Computed values

tetragonal (P42/nmc) ZrO2 with Sc on 12.5% of the cation sites and compensating vacancies on 3.12% of the O sites (clamped to the polar phase's (111) plane at +2% biaxial strain, in its own lowest orientation, one quasi-random Zr28Sc4O62 cell) was studied in r2SCAN+rVV10 (remark: the tetragonal cell is distorted, and is tetragonal only on average), where its average Bader charge of Sc equals 2.12 e, its average Bader charge of Zr equals 2.69 e and its average Bader charge of O equals -1.35 e.

the tetragonal (P42/nmc) phase of Hf0.5Zr0.5O2 with cation-site Sc on 3.12% of cation sites and anion-site F on 1.56% of anion sites (stress-free, one quasi-random Zr16Hf15ScO63F cell) was studied in r2SCAN+rVV10, where its average Bader charge of Sc equals 2.14 e, its average Bader charge of Hf equals 2.74 e, its average Bader charge of Zr equals 2.70 e, its average Bader charge of O equals -1.36 e and its average Bader charge of F equals -0.82 e.

Within r2SCAN+rVV10, polar orthorhombic (Pca21) Hf0.5Zr0.5O2 with Sc on 3.12% of the cation sites and H on 1.56% of the anion sites (stress-free, one quasi-random Zr16Hf15ScO63H cell) is found to have an average Bader charge of Sc of 2.11 e, an average Bader charge of Hf of 2.73 e, an average Bader charge of Zr of 2.69 e, an average Bader charge of O of -1.36 e and an average Bader charge of H of -0.65 e.